Formula  System  Method  Remark  Result
cluster of 3 Au atoms on the bare monoclinic HfO2(-111) surface  not reacted with the substrate  DFT (PBEsol)  the same calculation in r2SCAN+rVV10 missed its lab check  energy of the heaped or upright form less the flat-lying form 0.15 eV
non-crystalline InGaZnO4 formed by cooling at 270 kelvin per picosecond  O atom (neighbours Zn at 2.01 Å (which has 3 O), Ga at 2.02 Å (4 O), Zn at 2.08 Å (4 O), In at 2.19 Å (5 O); 2.51 Å from the defect) at an O vacancy holding one H (charge +1; as H on metal; the missing O was bonded to 1 In, 1 Ga and 1 Zn; nearest metals Ga at 1.8 Å, Zn at 1.9 Å, In at 2.2 Å, Zn at 3.2 Å and Ga at 3.2 Å)  LAK on r2SCAN geometries  such values missed their lab check; a learned potential made the glass  ¹⁷O quadrupolar coupling constant C_Q 5.34 MHz; η (EFG) 0.28
β-Si3N4(0001) with NH2 and NH coverages of 6.0 and 6.0 nm⁻²  band of the antisymmetric C-H stretch of CH3 bonded to N (the higher in wavenumber of 2 such; one mode per cell) at the reacting site after the step N-H* + Hf(NEtMe)4 → N-Hf(NEtMe)3* + HNEtMe, cell area 1.5 nm²  r2SCAN+rVV10  the product may have lower forms  mean bond distance of the stretching bonds 1.096 angstrom; longitudinal interatomic force constant (Cartesian IFC) of the bond 28.9 eV/Å²
Ru(0001), with a full layer of H in fcc hollows  surface Ru atom (bonded to 2 H and 9 Ru; level with the adsorbate-free surface's top heavy atom; one of 3 alike) beside reacted NEt3 (turned into C6H16N (with H from the slab, with no bond to the surface)), coverage 0.99 per nm²  r2SCAN+rVV10  other products may be lower  d_min(Ru–H) 1.89 angstrom; max. Ru-H bond distance 1.90 angstrom; minimum bond distance r_min(Ru–Ru) 2.58 angstrom; largest bonded Ru–Ru distance 2.72 angstrom